r²SCAN predicts that Ni2PtIn (space group I4/mmm) has an absorption cross section per particle volume (C$_{abs}$/V) for a small sphere immersed in water, 400 to 700 nm of 20 μm²/μm³ and an absorption cross section per particle volume (C$_{abs}$/V) for a small sphere immersed in water, 700 to 1350 nm of 4.3 μm²/μm³.
r²SCAN gives Sc6Ge2AsTe3 (space group C2/m) an absorption cross section per particle volume (C$_{abs}$/V) for a small sphere immersed in water, 400 to 700 nm of 14 μm²/μm³ and an absorption cross section per particle volume (C$_{abs}$/V) for a small sphere immersed in water, 700 to 1350 nm of 4.3 μm²/μm³.
r²SCAN gives Sc3Ge7 (space group Cmmm) an absorption cross section per particle volume (C$_{abs}$/V) for a small sphere immersed in water, 400 to 700 nm of 10 μm²/μm³ and an absorption cross section per particle volume (C$_{abs}$/V) for a small sphere immersed in water, 700 to 1350 nm of 3.1 μm²/μm³.
r2SCAN+rVV10 gives SnTeI$_6$ (space group C2/m, monoclinic) an absorption cross section per particle volume (C$_{abs}$/V) for a small sphere immersed in water, 400 to 700 nm of 25 μm²/μm³ and an absorption cross section per particle volume (C$_{abs}$/V) for a small sphere immersed in water, 700 to 1350 nm of 4.3 μm²/μm³.
r²SCAN predicts that Ca$_4$Zn$_3$Al (space group R$\bar{3}$m, rhombohedral) has an absorption cross section per particle volume (C$_{abs}$/V) for a small sphere immersed in water, 400 to 700 nm of 27 μm²/μm³ and an absorption cross section per particle volume (C$_{abs}$/V) for a small sphere immersed in water, 700 to 1350 nm of 9.0 μm²/μm³.
r2SCAN+rVV10 gives In4Sb3Se (space group I-42m) an absorption cross section per particle volume (C$_{abs}$/V) for a small sphere immersed in water, 400 to 700 nm of 7.4 μm²/μm³ and an absorption cross section per particle volume (C$_{abs}$/V) for a small sphere immersed in water, 700 to 1350 nm of 7.8 μm²/μm³.
r²SCAN predicts that CaCuSb$_2$ (space group P4/nmm, tetragonal) has an absorption cross section per particle volume (C$_{abs}$/V) for a small sphere immersed in water, 400 to 700 nm of 23 μm²/μm³ and an absorption cross section per particle volume (C$_{abs}$/V) for a small sphere immersed in water, 700 to 1350 nm of 6.4 μm²/μm³.
r²SCAN predicts that BaAg$_9$In$_2$ (space group R$\bar{3}$m, rhombohedral) has an absorption cross section per particle volume (C$_{abs}$/V) for a small sphere immersed in water, 400 to 700 nm of 25 μm²/μm³ and an absorption cross section per particle volume (C$_{abs}$/V) for a small sphere immersed in water, 700 to 1350 nm of 2.9 μm²/μm³.
r2SCAN+rVV10 gives Pd$_2$TiTe$_6$ (space group C2/m, monoclinic) an absorption cross section per particle volume (C$_{abs}$/V) for a small sphere immersed in water, 400 to 700 nm of 15 μm²/μm³ and an absorption cross section per particle volume (C$_{abs}$/V) for a small sphere immersed in water, 700 to 1350 nm of 5.1 μm²/μm³.
r²SCAN predicts that Pd$_6$AuIn$_2$ (space group C2/m, monoclinic) has an absorption cross section per particle volume (C$_{abs}$/V) for a small sphere immersed in water, 400 to 700 nm of 24 μm²/μm³ and an absorption cross section per particle volume (C$_{abs}$/V) for a small sphere immersed in water, 700 to 1350 nm of 5.2 μm²/μm³.
r²SCAN predicts that ZrTa2Nb3 (space group P4/mmm) has an absorption cross section per particle volume (C$_{abs}$/V) for a small sphere immersed in water, 400 to 700 nm of 17 μm²/μm³ and an absorption cross section per particle volume (C$_{abs}$/V) for a small sphere immersed in water, 700 to 1350 nm of 3.7 μm²/μm³.
r²SCAN predicts that Cr$_7$Se$_8$ (space group C2/m, monoclinic) has an absorption cross section per particle volume (C$_{abs}$/V) for a small sphere immersed in water, 400 to 700 nm of 17 μm²/μm³ and an absorption cross section per particle volume (C$_{abs}$/V) for a small sphere immersed in water, 700 to 1350 nm of 14 μm²/μm³.